Calculated properties

polar orthorhombic (Pca21) Hf₀.₅Zr₀.₅O₂ with Mg on 3.12% of the cation sites and compensating vacancies on 1.56% of the O sites, (111) film, +1% biaxial strain, one Zr₁₆Hf₁₅MgO₆₃ SQS
functional: r2SCAN+rVV10
calculated density: 7.910 g cm⁻³
effective frequency of the polar phonons: 295 cm-1

F on Se's site in free-standing monolayer InSe
functional: r2SCAN+rVV10
remark: such values missed their lab check
donor level (+/0) above Ev: 1.31 eV
donor level (+/0) below Ec: 0.76 eV
defect level ε(+1/0) with respect to the vacuum level: -4.96 eV
acceptor level (0/-) above Ev: 1.61 eV
acceptor level (0/-) below Ec: 0.46 eV
defect level ε(0/-1) with respect to the vacuum level: -4.66 eV

wurtzite Al0.75Sc0.25N with Mg on 2.08% of the cation sites and O on 2.08% of the anion sites, stress-free, one quasi-random Al35Sc12MgN47O cell, single domain
functional: r2SCAN
remark: not checked against measurements
piezoelectric stress coefficient e33: 2.22 C/m²
piezoelectric stress coefficient e31: -0.71 C/m²
piezoelectric stress coefficient e15: -0.27 C/m²
effective e31 of a clamped film: -1.87 C/m²

Nb(110) with 4.9×10¹⁴ cm⁻² Cl adsorbed on the terrace, etch step *NbCl4 + *Cl → NbCl5(g) (the Nb is an adatom, and takes Cl from the terrace), cell area 1.23 nm²
functional: rev-vdW-DF2//r2SCAN+rVV10
remark: not checked against measurements; its electronic state is in doubt
energy change to the adsorbed product in its lowest-energy binding mode found: 0.55 eV
E_des of the product from its lowest-energy adsorbed state found: 5.15 eV

melt-quenched amorphous InGaZnO₄ (quench rate 270 K/ps), Ga atom (bonded to 5 O; 3.75 Å from the defect) at an O vacancy (charge +2; the missing O was bonded to 1 In, 1 Ga and 2 Zn; nearest metals In at 2.4 Å, Zn at 2.4 Å, Ga at 2.6 Å, Zn at 3.0 Å and Zn at 3.2 Å)
functional: r2SCAN
remark: such values missed their lab check; a learned potential made the glass; the sign means little, as η is near 1
⁷¹Ga C_Q: 11.9 MHz
asymmetry parameter of the nuclear quadrupole interaction: 0.96

HfZrO4 in Pc, interstitial N, polar orthorhombic phase, Hf and Zr in alternate (001) planes, charge -3, on the O site with 2 Zr at 2.04 to 2.16 Å and 1 Hf at 2.13 Å, atom: O with 1 Hf at 2.07 Å, 3 Zr at 2.12 to 2.67 Å, 1 N at 2.32 Å and 5 O at 2.38 to 2.66 Å, part of the defect
functional: r2SCAN
remark: metastable, as the same atoms form a lower defect
QTAIM atomic charge of O in the ground state: -1.26 e

amorphous HfO₂ with 6.7 OH per 100 Å² of surface, reaction Mo(C6H6)2 → Mo(C6H6)* + C6H6, 1.19 nm² surface unit cell, gas-phase pressure of 10 Pa
functional: transition-state theory on r2SCAN+rVV10
remark: this method missed its lab check on sticking probabilities; a lower path may exist; one patch of a glass that a learned potential made; the saddle covers only part of the step; the saddle may be that of another motion
Ea(from adsorbed state, 250 °C) in the Arrhenius rate law: 1.64 eV
log10 A (s⁻¹), reaction from the adsorbed state, 250 °C: 12.7
log10 k_fwd (k_fwd in s⁻¹, adsorbed reactant) at 250 °C: -3.1
log10 of the rate constant of the reverse reaction in s⁻¹ at 250 °C: 9.7

pristine Cu(111), Cl atom (bonded to As, and to Cu of the surface) of intact adsorbed AsCl3, at a coverage of 1.14/nm²
functional: RPBE ΔSCF on r2SCAN+rVV10 geometries
remark: its lab check passed, but had no case like this; at best metastable, as a reacted form is lower
BE(Cl 2p3/2) relative to the Fermi edge with single-line experimental calibration: 198.38 eV